{"formula": "zinc-blende GeSi", "sg": "F-43m", "case": "I on Ge's site", "xc": "HSE06", "(2+/+) level relative to the valence band maximum [eV]": 0.34, "(2+/+) level's depth below the conduction band minimum [eV]": 0.75}
{"formula": "Sn-for-Ga substitution in a freestanding monolayer of GaSe", "xc": "HSE06", "remark": "such values missed their lab check", "(+/0) level relative to the valence band maximum [eV]": 1.84, "donor ionization energy (+/0) [eV]": 1.00, "vacuum-referenced (+1/0) charge transition level [eV]": -4.47, "acceptor ionization energy (0/-) [eV]": 2.30, "(0/-) level's depth below the conduction band minimum [eV]": 0.55, "vacuum-referenced (0/-1) charge transition level [eV]": -4.01}
{"formula": "interstitial O in amorphous In2O3", "case": "at a site where it rests at charge 0 as a peroxide ion, with O bonded to In at 2.23 Å, In at 2.31 Å, In at 2.49 Å, and O bonded to In at 2.16 Å, In at 2.43 Å", "xc": "HSE06", "remark": "a learned potential made the glass; not checked against measurements, and a related check on crystals missed; one site in one model", "(0/2-) level relative to the valence band maximum [eV]": 1.50}
{"formula": "hexagonal gallium nitride", "case": "Be-for-Ga substitution (Be_Ga), spin-polarized, total moment 1 μB at charge state 0 and 0 μB at charge state -1", "xc": "HISS", "remark": "this level is far from its measurements; this method missed its lab check", "acceptor ionization energy (0/-) [eV]": 0.90, "(0/-) level's depth below the conduction band minimum [eV]": 3.16, "experimental value": "GaN (P63mc): defect level above the valence band 127 meV (for Be, acceptor, Be-implanted and annealed, variable temperature Hall), defect level above the valence band 100 meV (for Be, acceptor, approximate, shallow Be-related state, photoluminescence)"}
{"formula": "molybdenite (molybdenum disulfide)", "sg": "P63/mmc", "case": "W interstitial (W_i)", "xc": "DD-RSH-CAM", "remark": "a lower state may be missing; spin-orbit coupling matters here, and is left out; less sure for a partly filled d or f shell; a charge may not be stable; this method missed its lab check", "(-/2-) level relative to the valence band maximum [eV]": 1.32, "(-/2-) level's depth below the conduction band minimum [eV]": 0.14}
{"formula": "bixbyite yttrium oxide", "case": "As-for-O substitution (As_O)", "xc": "DD-RSH-CAM", "remark": "an unsure finite-size correction; the host's gap may be too wide; this method missed its lab check", "(5+/3+) level relative to the valence band maximum [eV]": 3.13, "(5+/3+) level's depth below the conduction band minimum [eV]": 3.95}
{"formula": "β-Si3N4", "sg": "P63/m", "case": "As on N's site, on the 6h site with 3 Si neighbours at a mean 1.74 Å", "xc": "DD-RSH-CAM", "remark": "a charge may not be stable; the carriers may be the host's own", "(4+/3+) level relative to the valence band maximum [eV]": 0.29, "(4+/3+) level's depth below the conduction band minimum [eV]": 6.59, "(3+/2+) level relative to the valence band maximum [eV]": 0.38, "(3+/2+) level's depth below the conduction band minimum [eV]": 6.50}
{"formula": "ferroelectric orthorhombic hafnium oxide", "case": "Nb-for-Hf substitution (Nb_Hf)", "xc": "G0W0 from r2SCAN + r2SCAN relaxation energies", "remark": "less sure for a partly filled d or f shell; an unsure finite-size correction; the carriers may be the host's own; a charge may not be stable; the host's gap may be too narrow; not converged with the cell's size; not checked against measurements", "(4-/5-) level relative to the valence band maximum [eV]": 5.75}
{"formula": "alpha-quartz SiO2", "sg": "P3221", "case": "interstitial K, net spin 0 μB at charge +1 and 1 μB at charge 0", "xc": "HISS", "remark": "one charge is never the lowest (negative U); this method missed its lab check", "(+/0) level relative to the valence band maximum [eV]": 8.38, "donor ionization energy (+/0) [eV]": 0.60}
{"formula": "InAl7N8", "sg": "Cm", "case": "Ru-for-Al substitution (Ru_Al), ordered alloy, Wyckoff position 4b, coordinated by 4 N at an average distance of 1.90 Å", "xc": "G0W0 from r2SCAN + r2SCAN relaxation energies", "remark": "less sure for a partly filled d or f shell; the host's gap may be too narrow; not converged with the cell's size; not checked against measurements", "(2+/+) level relative to the valence band maximum [eV]": 1.20, "(+/0) level relative to the valence band maximum [eV]": 2.75}
{"formula": "wurtzite aluminum nitride", "case": "Mo-for-Al substitution (Mo_Al)", "xc": "DD-RSH-CAM", "remark": "less sure for a partly filled d or f shell", "(3+/2+) level relative to the valence band maximum [eV]": 1.45, "(3+/2+) level's depth below the conduction band minimum [eV]": 4.95, "(2+/+) level relative to the valence band maximum [eV]": 2.01, "(2+/+) level's depth below the conduction band minimum [eV]": 4.39, "(+/0) level relative to the valence band maximum [eV]": 4.28, "donor ionization energy (+/0) [eV]": 2.12}
{"formula": "Ti_ad on free-standing ML InSe", "xc": "r2SCAN+rVV10", "remark": "such values missed their lab check", "(2+/+) level relative to the valence band maximum [eV]": 0.17, "(2+/+) level's depth below the conduction band minimum [eV]": 1.90, "vacuum-referenced (+2/+1) charge transition level [eV]": -6.10, "(+/0) level relative to the valence band maximum [eV]": 0.96, "donor ionization energy (+/0) [eV]": 1.11, "vacuum-referenced (+1/0) charge transition level [eV]": -5.31}